formula	space group	theory	average volume per atom [Å^3/atom]
In3Si4S3	P-3m1, no. 164	r2SCAN+rVV10	23.8